First-principles data

We ran r²SCAN on Ga substituting for Mg in BaMgCu2 [R-3m] (1 in 8) and found that its cell length a is 4.501 Å, its lattice parameter c is 16.80 Å, its avg. dopant–NN distance (6 neighbors) is 2.525 Å and its per-atom volume change ΔV/V0 is -1.105 %.
When a freestanding sheet of WMoS₂Se₂ is calculated with HSE12s (remark: doubtful), the conduction band minimum below the vacuum level is 3.58 eV.
When TiSnPtS6 [R3] is calculated with HSE06+D3, the computed min. direct gap is 1.838 eV.
We ran HSE06 on the (10-11) surface of Rh2ZnSn4 [R-3m] (3.7 Å film) and found that its computed bandgap energy is 0.00 eV.
When a lead-on-indium substitution (site 2 of 2) in Sc₃In₂AlN₆ [No. 38] (25% Pb substitution) is calculated with PBEsol (remark: doubtful), the total magnetization of the cell is 0.333 μ_B and the largest atomic spin magnetic moment is 0.056 μ_B.
When a neutral selenium vacancy (next to 3 Cd and 1 Mg) in Mg₂Cd₄S₃Se₃ [No. 156] (48-atom host supercell, chemical potentials taken from the elemental phases) is calculated with optB86b-vdW (remark: doubtful: it includes the strain energy of another functional's geometry), the defect formation energy is 2.63 eV.
When YHfNi₂Al₄ [No. 38] is calculated with PBEsol, the D(E) averaged from about 0.4 eV below to about 0.4 eV above EF is 0.363 states/eV per atom.
We ran PBEsol on a neutral titanium-on-hafnium antisite (4-fold site) in Hf₂Ti₆C₅ [No. 8] (26-atom host supercell, chemical potentials taken from the elemental phases) and found that its defect formation energy is -0.08 eV.
We ran r²SCAN on Ge2N2O [Cm] and found that its cell length a is 5.775 Å, its cell length b is 9.330 Å and its lattice parameter c is 5.124 Å.
We ran TPSS on a neutral astatine vacancy in Ca₂SbAt [No. 166] (cell size N_atoms = 28) and found that its total magnetization of the cell is 1 μ_B and its largest atomic spin magnetic moment is 0.014 μ_B.
We ran r²SCAN on the (010) Ta₅Sn surface [No. 65] (film thickness 20.5 Å) and found that its average nearest-neighbour interatomic distance is 2.838 Å, its vertical distance between the film's topmost and bottommost nuclei is 18.23 Å and its closest atom–atom distance is 2.748 Å.
When a neutral B interstitial in Mg4Zn3 [R-3] (28-atom cell) is calculated with HSE06, the D(E) averaged from about 0.4 eV below to about 0.4 eV above EF is 0.274 states/eV per atom.